compound, space group, case, theory, remark, result
hydrogenated a-SiC containing 42 atom % H (Si40C44H60 supercell), -, "reaction Si-Si + H2O → Si-OH + H-Si of one molecule with one Si-Si bond, at one 2.39 Å bond picked for a low transition state, with the attacked Si bonded to 2 C and 2 Si, and the leaving Si to 1 H, 2 C and 1 Si at angles of 98°, 116° and 116° to the bond", rev-vdW-DF2 on r2SCAN+rVV10 geometries, "barely checked against measurements; the glass is a bond-switching model; probably about 0.2 eV too low, to judge by coupled cluster on molecules", E_TS (vs. free gas + empty glass) 1.30 eV; barrier to reaction from the molecule's energetically most favourable state beside the bond 1.35 eV
HfZrO4, Pc, "W on Hf's site next to interstitial O, polar orthorhombic phase, Hf and Zr in alternate (001) planes, charge +2, on the O site with 2 Zr at 2.04 to 2.16 Å and 1 Hf at 2.13 Å", r²SCAN, -, "Bader effective charge of an individual O atom at a distance of 0.9 Å from the defect center -0.65 e; Bader effective charge of an individual O atom at a distance of 1.5 Å from the defect center -0.68 e; Bader effective charge of an individual O atom at a distance of 1.8 Å from the defect center -1.29 e; Bader effective charge of an individual O atom at a distance of 1.9 Å from the defect center -1.23 e; partial charge q from Bader analysis of one O atom 2.5 Å away from the defect center, the lower in signed value of 2 types there -1.24 e; q_Bader(O) for one atom 2.5 Å from the defect center (higher of 2 distinct values at this distance) -1.13 e"